First-principles data

* AuCuIn2Sn4 (space group P-3m1), -2.4% equibiaxial strain in (10-10): DFT (r2SCAN) mean density of states in a window of roughly ±0.2 eV centred on EF 0.341 states/eV per atom, E_strained − E_unstrained 5.489 meV/atom, average in-plane normal stress (+ tensile, − compressive) -1.524 GPa
* ordered Hg0.5Zn0.5S (space group R3m), under an applied pressure of 2 GPa: PET-MAD-S 1.6+D3(BJ) (machine-learned potential) V/N 21.6 Å³/atom
* AlB3N2P2 (space group Cm): PBE+D3(BJ) formation enthalpy -0.35 eV/atom
* HfO8Sn3 (space group Pmmm): hybrid DFT (HSE06) calculated bandgap 2.34 eV
* Ba3HfO9Ti2 (space group Pmm2), uniaxially strained by +0.8% along [010]: DFT (r2SCAN) electron effective mass 0.88 mₑ
* Al6N5P (space group Cm): DFT (PBEsol) (remark: doubtful) hole eff. mass (directional harmonic avg.) 0.374 mₑ
* AsRuSb (space group Pmn21), -1% equibiaxial strain in (010): hybrid DFT (HSE06) calculated bandgap 0.74 eV
* InS3Sc (space group Cm): DFT (PBE) volumetric mass density 3.778 g/cc, average nearest-neighbor distance 2.537 Å, lattice parameter along the a axis 13.68 Å, b lattice parameter 3.804 Å, c-axis lattice parameter 9.017 Å, ∠(a, c) of the conventional cell 106.4 degrees
* MoSi4Ti3 (space group Pm), uniaxially strained by +1% along [010]: PET-MAD-S 1.6 (machine-learned potential) E_strained − E_unstrained 0.705 meV/atom, applied uniaxial stress (σ > 0 for tension) 1.622 GPa
* S2Si, sheet: HSEsol calculated bandgap 2.69 eV
* Mn2FeNi9 (space group Cmmm), +2% biaxial strain in the (001) plane: DFT (PBEsol) first-shell Ni bond distance (max.) 2.549 Å, ε⊥ (normal to the (001) plane) -2.281 %
* InPdSi4Y2 (space group P4/mmm): DFT (PBE) V/N 18.8 Å³/atom